DFT results

Cd2GeSe4 (#82) by PET-MAD-S 1.6 (machine-learned potential) => E_form -0.6 eV/atom
BaB2GeO6 (#148), +1.5% uniaxial strain along [0001], other dimensions held by DD-RSH-CAM => computed lowest direct band-gap energy E_dir 8.776 eV
SnHgSe2 (#160) by TASK => reciprocal of the direction-averaged inverse hole effective mass 2.028 mₑ
YPt3P (#99), -2% biaxial strain in the (001) plane by hybrid DFT (HSE06) => mean atomic volume 17 Å3/atom
MgZr3N (#47), -1.2% biaxial strain in the (100) plane by DFT (r2SCAN) => density of states within about 0.2 eV of the Fermi energy 0.484 states/eV per atom, strain energy 4.317 meV/atom, average in-plane stress (tensile positive) -3.085 GPa
sodium hexafluorozirconate (Na2ZrF6) (#189) by PET-MAD-S 1.6 (machine-learned potential) => lowest optical-branch frequency at the BZ center (negative for an imaginary mode) 57.46 cm^-1
Sc3C2 (#167) by hybrid DFT (HSE06) (remark: doubtful: it includes the strain energy of another functional's geometry) => energy relative to the P-3m1 phase 63.54 meV/atom
SrAgZnGa (R3m) by RPA@r2SCAN => E_form -0.2 eV/atom